Computed values

formula & system & theory & remark & closest Al(ads)–Ti(surf) contact [Å] & closest C(ads)–Ti(surf) contact [Å] & longest Al-C bond length in the adsorbate [Å] \\
\hline
Al(CH$_{3}$)$_{3}$ on the Al-terminated (110) surface of Al$_{3}$Ti precovered with 17.9 Ti/nm² & 1.4 nm² of surface per periodic cell & rev-vdW-DF2 & the surface itself rearranges; the program warned about an electronic state; an adsorbed state may be short-lived; it may split as it lands & 2.76 & 2.23 & 2.28 \\